First-principles data

Task: estimate the rev-vdW-DF2 result for CCF$_2$ adsorbed on the Ir (100) facet.
Answer: minimum adsorbate–surface C–Ir distance 2.15 angstrom, intra-adsorbate C–C bond length 1.44 angstrom and C–F bond length in the adsorbate 1.35 angstrom